Simulation summary

crystal; symmetry; system; theory; remark; result
β-phase Si3N4(0001) carrying 6.0 NH2 and 6.0 NH per nm², subsequently modified by 0.7 added HF per nm²; -; recoil ejection of SiF(NH2) from the surface, 13.35 eV center-of-mass recoil of SiF(NH2) along the outward normal, with its Si atom 1.57 Å below the highest atom and 2 Si-N bonds to the substrate, cell area 1.50 nm², T = 0 K, one trajectory; r2SCAN molecular dynamics; may be off, as the trajectory didn't conserve energy well; "potential energy gained by the system at time 8.34 fs 2.01 eV; potential energy gained by the system at time 17.97 fs 4.58 eV; potential energy gained by the system at time 30.47 fs 7.06 eV; potential energy gained by the system at time 49.58 fs 9.45 eV; potential energy gained by the system at time 79.58 fs 9.49 eV; potential energy gained by the system at time 126.02 fs 7.68 eV"
HfZrO4; No. 7; Ta-C pair (Ta_Hf–C_O), polar orthorhombic phase, Hf and Zr in alternate (001) planes, charge 0, spin 1/2, on the O site with 2 Hf and 1 Zr at a mean 2.11 Å, about C1 symmetry, nucleus: O with 1 Hf at 2.13 Å, 2 Zr at 2.15 to 2.28 Å and 1 Ta at 2.21 Å, 2.73 Å from the atom with the most spin; DD-PBE0 on HSE06 geometries; this charge is never the stable one; "isotropic ¹⁷O HFCC -22.0 MHz; ¹⁷O dipolar hyperfine coupling T (A∥ = a_iso + 2T) -6.36 MHz; electric quadrupole interaction constant eQV_zz/h of O-17 -2.21 MHz; atomic spin population (Voronoi partitioning) 0.045 electrons"
4H-SiC; -; P-Cl pair (P_Si–Cl_C), 4H polytype, charge 0, Cs symmetry, atom: the defect's P, with 3 C and 3 Si as neighbours; r2SCAN meta-GGA; -; "largest eigenvalue of the on-site force-constant matrix (all other atoms held fixed) 31.7 eV/Å²; on-site IFC (intermediate axis, other atoms fixed) 31.4 eV/Å²; self-force constant along the softest principal axis with the rest of the lattice frozen 17.2 eV/Å²"
hexagonal La2O3; P-3m1; Be on La's site; r2SCAN meta-GGA; -; "QTAIM charge of the Be atom with the defect in the +2 charge state 1.76 e; QTAIM charge of the Be atom with the defect in the +1 charge state 1.75 e; QTAIM charge of the Be atom with the defect in the -1 charge state 1.75 e"
near-interfacial As vacancy in the HfO2/GaAs(001) heterostructure (Ga-terminated substrate); -; IF 1, upper cation-terminated (001) GaAs face against HfO2, depth 1.8 Å in GaAs, NN: 4 Ga; HSE06 hybrid DFT; "one site in one model; a metastable level; this method missed its lab check"; "(+3/+2) charge transition level above the VBM of GaAs 0.36 eV; CTL (+3/+2) depth below the GaAs CBM 0.89 eV; Et − Ev (+3/+2), a-HfO2 2.53 eV; separation between the amorphous HfO2 conduction-band edge and the +3/+2 trap level, EC − Et 3.02 eV"
clean Ta(110); -; ordered monolayer of the amine C18H39N (R-NH2 → RNH2*, R = octadecyl), 5.21 molecules per square nanometre, with 2 in the computational cell; rev-vdW-DF2; -; "n(gauche) for the tail bonds 0 per cell; avg. no. of bonds to substrate 1 per molecule; mean d(N_mol–Ta_surf) 2.35 Å"
aqueous reaction HOCl + H16OSi10 (SMILES O[SiH]1[SiH]2[SiH2][SiH]3[SiH2][SiH]([SiH2]2)[SiH2][SiH]1[SiH2]3) → HCl + H16O2Si10 (SMILES O[SiH]1O[SiH]2[SiH2][SiH]3[SiH2][SiH]([SiH2]2)[SiH2][SiH]1[SiH2]3); -; in pure water, 1 M undissociated molecules, continuum solvation only; PBE0-D3(BJ)/SMD//B3LYP-D4; checked against only a few measurements; reaction Gibbs energy ΔrG at 25 °C -388.7 kJ mol⁻¹
Co(CH2CHCH2)(CO)3(ads) → Co(CO)3(ads) + CH2CHCH2(ads) on CoSi2(111) (Si termination, H precoverage 8.1 nm⁻²); -; 1.49 nm² surface supercell; harmonic transition-state theory on RPBE//rev-vdW-DF2; "the layer has a lower arrangement that the search missed; a lower path may have been missed; any barrier to entering the layer is left out; may be too fast, as any rise to the separated fragments isn't counted"; log10 of the reactive sticking coefficient at 300 °C, neglecting site blocking by the layer -12.1
one scandium atom incorporated on the nickel sublattice of NiSi at 0.3 Å below the Ni/Si-terminated (111) face; -; lattice parameters b < a < c, Sc moves off the lattice site on relaxation; rev-vdW-DF2; a host atom moved far off its site; "vertical position of Sc above the clean surface's outermost atoms -0.15 Å; off-site displacement of Sc 1.36 Å; nearest Sc–Si separation 2.58 Å; nearest Sc–Ni separation 2.86 Å; Sc Bader charge 1.38 e; largest shift in a host atom's position 1.28 Å"
gaseous TeOF3; -; name: trifluorooxotellurium; binary-encounter-Bethe (BEB) theory on Hartree-Fock orbitals with an ωB97M-V threshold; this method missed its lab check; peak electron-impact total ionization cross section (TICS) 7.17 Å²
polar orthorhombic (Pca21) HfO2 with Sc on 6.25% of the cation sites and P on 6.25% of the cation sites; -; stress-free, one quasi-random Hf28Sc2P2O64 cell; r2SCAN+rVV10; -; "effective coordination number of O 3.0; mean bond distance of O to its bonded neighbours 2.046 Å"
fluorinated monoclinic ZrO2(001) surface bearing 7.5 bridging F/nm², after 2.8 O/nm² were each substituted by 2 F; -; reaction O(surface) + 2 HF(g) → 2 F(surface) + H2O(g), surface unit cell of 1.07 nm²; RPA@PBEsol//r2SCAN+rVV10; "not checked against measurements; a rebuilt layer, which a real surface needn't reach"; coverage-averaged reaction energy, 0 → this coverage -1.48 eV